Calculated properties

## single zinc atom on the (100) face of palladium
r2SCAN+rVV10 results
remark: this method missed its lab check on metal adatoms; the slab's magnetism may be an artefact
Eb of the adatom relative to the free atom (negative = bound): -2.789 eV

## gallium nitride, Rh interstitial defect, charge 0, spin 1/2, about C1 symmetry, nucleus: Ga with 4 N at 1.89 to 2.12 Å and 1 Rh at 2.30 Å, 2.3 Å from the atom with the most spin
HSE results
remark: the isotropic part lacks core polarization
principal value of A(⁶⁹Ga) closest to zero: -60.6 MHz
⁶⁹Ga principal hyperfine coupling constant (second largest in magnitude): -73.7 MHz
largest-magnitude principal value of the ⁶⁹Ga hyperfine tensor: -78.0 MHz

## polar orthorhombic (Pca21) HfO2 with Ca on 3.12% of the cation sites and W on 3.12% of the cation sites, stress-free, one quasi-random Hf30CaWO64 cell, uniform polarization reversal through the tetragonal structure
DFT-LDA results
remark: not checked against measurements
end-point energy difference of the switching path (final minus initial) at fixed dopant arrangement: -2.9 meV per formula unit
½ΔP on switching, c-axis component: 56.5 μC cm⁻²

## LaCl₃ (101̄0) surface, reaction La* + 3 Cl* + 3 H(Me2amd)(g) → La vacancy + La(Me2amd)3(g) + 3 HCl(g) (Me2amd = N,N'-dimethylacetamidinate) at a top La atom (originally bonded to 8 Cl), A = 1.96 nm² per surface cell
ωB97M-V//r2SCAN+rVV10 results
remark: r2SCAN+rVV10 missed its lab check on which materials etch
overall ΔE per removed atom: 6.96 eV

## NH₃* dissociation to NH₂* + H* on NH/Ir(211) with 9.1 NH species/nm², lateral cell area: 1.09 nm²
rev-vdW-DF2 results
stretched N-H bond length in the TS geometry (bond breaking): 1.75 Å
rigid-slab imaginary frequency at the first-order saddle point, given as a positive number: 329 cm-1
net Bader charge of the adsorbate at the transition state: -0.13 e
ZPE correction to Ea,fwd: -0.20 eV

## silylation channel of the gas-phase Ti(CH₃)Cl₃ + SiH₂Cl₂ reaction leading to Ti(SiHCl₂)(CH₃)Cl₂ + HCl
PBE0-D3(BJ)//ωB97X-D3(BJ) results
remark: not checked against measurements; the saddle lies below the separated products
singlet TS enthalpy relative to isolated reactants (T = 298 K): 165.8 kJ mol⁻¹

## the gas-phase reaction SiCl3(OAc) → SiCl3 + OAc
CCSD(T)//PBE0-D3(BJ) results
remark: not checked against measurements; the program warned about an electronic state
bond-breaking enthalpy at 298 K: 491.9 kJ mol⁻¹

## cubic rhodium aluminide (space group Pm3̄m, #221), Sn incorporated on the Al sublattice, element-rich limits at μi = μi(pure element) or where a vacancy formation energy reaches zero, other compounds neglected
PBEsol on r2SCAN geometries results
remark: not checked against measurements
heat of solution of bulk tin at the Rh-rich limit: 0.03 eV
heat of solution of bulk tin at the Al-rich limit: 1.96 eV

## a-GeSe₂, one NH3 molecule, at the migration bottleneck of one glass model, centred 2.15 Å from the nearest atom before gas insertion, tightest contact 2.62 Å from guest H to host Se
r2SCAN on r2SCAN+rVV10 geometries results
remark: not checked against measurements; a learned potential made the glass; one of the path's saddles is unconfirmed, so the barrier may be too low; a lower path may be missing
ETS − E_gas for permeation (TS: highest point of the easiest path through the glass, gas: free-gas reference state): 0.47 eV
migration energy Em (deepest site to the peak of the lowest-barrier path across the glass): 1.33 eV

## bixbyite indium(III) oxide, Sn incorporated on the In sublattice complexed with an O interstitial, global-minimum configuration found for each charge state
HSE results
remark: the pair may not be bound; not checked against measurements
relaxation volume of the defect with charge +2, electron chemical potential at the VBM: 9.7 Å^3
trace of the relaxation volume tensor for q = +2, EF at the CBM: 21.5 Å^3

## the transition state for diffusion of H into the Si/Ti-terminated Ti5Si3(0001) surface, 2.1 H atoms/nm², between its most stable site up to 2.15 Å deep and that 2.15 to 4.3 Å deep
rev-vdW-DF2 results
greatest distance moved by a host atom: 0.08 Å
host-lattice distortion energy E_dist: 0.06 eV

## clean NiSi(010) slab (Miller indices referred to the Pnma cell with b shortest), N atom (in C8H24N4Ta; bonded to 2 C and Ta; one of 2 alike) of reacted Ta(NMe2)5 (split into C8H24N4Ta (on Ni and Si) and C2H6N (on Ni and Si)), adsorbed at a surface density of 0.44 × 10¹⁴ per cm²
PBEsol ΔSCF on r2SCAN+rVV10 geometries results
remark: not checked against measurements; the thin slab distorts; the surface is metastable, as it has a lower form; other products may be lower; a charge-transfer final state, so the main line may lie higher
core-level N 1s binding-energy shift (relative to N bonded to 2 C and Ta in gaseous Ta(NMe2)5, a mean over 5 such atoms, after adding the adsorbate-free surface's work function): 0.36 eV

## a 4-atom Sb cluster on Ru(0001), with a quarter layer of O in hcp hollows (2×2), lowest flat-lying form
r2SCAN+rVV10 results
remark: the slab's magnetism may be an artefact
minimum intra-cluster Sb-Sb bond length: 3.09 Å
d_min(Ru_surf): 2.54 Å
Q_Bader of the cluster: 0.92 e
sum of the Hirshfeld spin moments of the cluster atoms: 0.0 Bohr magnetons
cluster adhesion energy referenced to the unrelaxed gas-phase cluster in its supported shape (positive means bound): 11.79 eV

## V_O defect in the vicinity of the interface between Al₂O₃ and the In-terminated (001) surface of InAs, 3.2 Å into the amorphous Al2O3 from interface 2, the lower cation-terminated (001) face of InAs against Al2O3, at a site bonded to 3 Al, Fermi level at the VBM of InAs, against O2 molecules
r²SCAN results
remark: one site in one model; includes a wider rearrangement of the stack; a nearby site is lower; a lower state of another sort isn't counted; a lower structure may be missing; not checked against measurements
formation energy, charge state +2: 2.74 eV

## BP (F-43m) at 6.25% Sn occupancy of the B site (2.7×10²¹ Sn atoms per cm³), periodically doped with neutral impurities, r2SCAN cell parameters from before doping, excluding SOC
LAK on r2SCAN geometries results
remark: the same calculation in HSE06 missed its lab check
calculated change in Eg with doping (host-like valence edge to host-like conduction edge): -0.334 eV

## triclinic Ge₄SeS₃ (space group P1̄, #2), Li incorporated on the Ge sublattice, ordered alloy, Wyckoff position 2i, coordinated by 3 S at an average distance of 2.44 Å
HSE results
remark: not checked against measurements
maximum stable charge state: 0.00 e
minimum stable charge state: -1 e